Calculated properties

r2SCAN+rVV10 predicts that a free-standing (001) film of 6 cation layers cut from monoclinic (P21/c) Hf0.5Zr0.5O2 (Hf and Zr in alternate planes, with 2 HF taken up on each face per 27 Å² cell) (remark: not checked against measurements; sensitive to the arrangement of H) has a change from the bulk in the spacing between cation layers 1 and 2 (counted from the face with the higher vacuum level) of 0.6 %, a change from the bulk in the spacing between cation layers 2 and 3 (counted from the face with the higher vacuum level) of 0.0 %, a change from the bulk in the spacing between cation layers 3 and 4 (counted from the face with the higher vacuum level) of 0.0 %, a change from the bulk in the spacing between cation layers 4 and 5 (counted from the face with the higher vacuum level) of -0.2 % and a change from the bulk in the spacing between cation layers 5 and 6 (counted from the face with the higher vacuum level) of 1.1 %.